MS1 predicts that monoclinic Ti₂TaCu₃ [P2/m] has a V/N of 14.2 Å³ per atom.